Computed values

At the MS-B86bl level, a neutral W-on-Ta antisite (site 1 of 2) in Ta2NbWS8 (Pmm2) (24-atom cell) shows a DOS within ~0.4 eV of E_F of 0.487 states/eV per atom.

At the optB86b-vdW level, a 2D sheet of ReMo₂WSe₈ (Pm, monoclinic) (N = 3 layers) shows a DOS within ~0.2 eV of E_F of 0.503 states/eV per atom.

According to HSE03, the (100) face of Al₂Ni (I4/mmm, tetragonal) (d_slab = 8.0 Å) has a work function φ of 4.6 eV.

According to SOGGA11-X, LaZnSbO (R-3m) has a theoretical width of the largest electronic gap close to E_F of 2.253 eV and a theoretical HOMO-LUMO gap of 2.253 eV.

At the PBEsol+DMFT level, a substitutional fluorine impurity at the nitrogen site in δ′-niobium nitride (12.5% F doping) shows a largest screened d-shell local moment in the paramagnetic phase of 0.057 Bohr magnetons and a largest instantaneous d-shell magnetic moment of 1.582 Bohr magnetons.

According to MACE-MPA-0 (machine-learned potential), a substitutional germanium impurity at the silicon site in Al₃FeSi₂ (Pbcn, orthorhombic) (1/8 substitution) has an energy of substitution of 0.2 eV.

At the TM level, RbCsBr₂F₁₂ (R3̄m, rhombohedral) (remark: doubtful: it includes the strain energy of another functional's geometry) shows a formation energy per atom of -1.6 eV atom⁻¹.

According to r²SCAN, Hf substituting for V in VRh3 (Pm-3m) (1 in 8) has a DOS within ~0.4 eV of E_F of 0.674 states/eV per atom.

At the r²SCAN level, a substitutional indium impurity at the tin site in CZTS (P4̄2c, tetragonal) (1/4 substitution) shows a theoretical width of the largest electronic gap close to E_F of 0.529 eV and a theoretical HOMO-LUMO gap of 0.000 eV.

At the r2SCAN+rVV10 level, a substitutional manganese impurity at the iron site in TaFeMg₂O₆ (R3, rhombohedral) (1/4 substitution) (remark: not the ground state) shows a cell spin magnetic moment of 19 Bohr magnetons and a maximum local spin moment of 3.994 Bohr magnetons.

At the r²SCAN level, the (001) face of CoZrGe (Pnma, orthorhombic) (d_slab = 3.6 Å) shows a γ_surf of 2.2 J/m2.

At the HSE12s level, the (010) face of SnTl₂HgI₄ (C2/m, monoclinic) (d_slab = 9.3 Å) shows a CBM depth below vacuum of 3.2 eV.

At the HISS level, In₂CuAu₈ (Immm, orthorhombic) shows a DOS within ~0.4 eV of E_F of 0.250 states/eV per atom.

According to PBEsol, the (100) face of AgNaN₂O₄ (Fdd2, orthorhombic) (d_slab = 9.6 Å) has a CBM depth below vacuum of 3.6 eV.

According to HSE06, a substitutional zinc impurity at the palladium site (11-fold site) in GaPd₆Ca₂ (C2/m, monoclinic) (1/24 substitution) has a DOS within ~0.4 eV of E_F of 0.259 states/eV per atom.

According to vdW-DF, the (100) surface of PtNi6Zn2 (C2/m) (7.6 Å film) has a net spin moment of 0.3 Bohr magnetons per atom.